Calculated properties

Within r²SCAN+rVV10, the etch step *OH + *OH → *O + H2O(g) (H2O forming from OH and a neighbouring OH; once the site has reacted with 2 HCl) on clean (111) face of Y₂O₃ in the bixbyite structure (supercell cross-section 1.94 nm²) (remark: the initial surface may have a lower form) is found to have a zero-point correction to the reaction energy (to the separated products) of -0.07 eV.

Within r²SCAN, Ti_Cu at the Al-terminated θ-CuAl₂(001)/O-terminated α-quartz SiO₂(0001) coincidence interface (A = 1.08 nm² per solute, coincidence lattice of 3:5 surface meshes, azimuthal rotation 15°, SiO₂ strained by 3.5% and -0.4%) (remark: not checked against measurements; an idealized interface, with no sites tried inside the SiO2; the partner has distorted; may depend strongly on the coverage; the conductor would break within itself first; the fracture surfaces are metastable; the bare oxygen-rich face may have a lower form) is found to have a free-surface segregation energy from a substitutional site in bulk CuAl2 (negative if bound) (solute on the CuAl2 fracture surface) of -0.59 eV.

Tin diffusing by the vacancy mechanism in NbN (niobium(III) nitride) (P6̄m2, #187) (Nb-site substitutional–vacancy pair, vacancy also on the Nb site) was studied in RPBE on r²SCAN geometries (remark: the same calculation in r2SCAN missed its lab check), where its activation energy of diffusion at a fixed vacancy concentration equals 2.70 eV.

Within r²SCAN+rVV10, GaN (101̄0) surface, bare before adsorption, with 8.1 × 10¹⁴ H atoms/cm² adsorbed (0.99 nm^2 surface supercell) (remark: from a provisional projection) is found to have a mean ICOHP of the intact back bonds to Ga before the modification (surface N bonded to 1 H of the added atoms) of -7.05 eV and a mean ICOHP of the intact back bonds to Ga after the modification (surface N bonded to 1 H of the added atoms) of -5.51 eV.

Co interstitial in a-ZrO₂ (charge state +1, averaged over cells) was studied in PBEsol on r²SCAN geometries (remark: not checked against measurements; a learned potential made the glass), where its barrier to migrate 10 Å from its lowest site equals 1.78 eV.

A pair made of the hydrogen interstitial and tin-site sodium in α-tin(II) oxide (P4/nmm, #129) (charge 0, atom: Na with 4 O at 2.23 to 2.44 Å and 1 H at 2.34 Å, part of the defect) was studied in r²SCAN, where its Bader charge of Na (ground state) equals 0.86 e.

Within ωB97X-D3(BJ), the Ga(CH₂)(CH₃)₂ + HBr abstraction channel of the gas-phase Br + Ga(CH₃)₃ reaction is found to have a C-H distance (reacting bond in the first reactant) of 1.10 Å, a C-H Mayer bond order (reacting bond in the first reactant) of 0.95, a Hirshfeld charge on the Ga in the first reactant of 0.52 e and a Hirshfeld charge on the C at the reaction site in the first reactant of -0.29 e.

the aqueous cleavage of the Si-Si bond of SiF3-SiH2PH2 (a cluster model of phosphorus-doped silicon) by HF (3 additional explicit H₂O, etchant at 1 mol L⁻¹, associative reaction path) was studied in ωB97M-V/SMD//B3LYP-D4 (remark: this method missed its lab check; the change with temperature is unreliable), where its Gibbs energy barrier at 80 °C (largest rise from the reactants or any minimum reached first) equals 115.9 kJ/mol and its log10 of the Eyring rate per bond in s⁻¹ (80 °C, 1 mol/L of etchant) equals -4.3.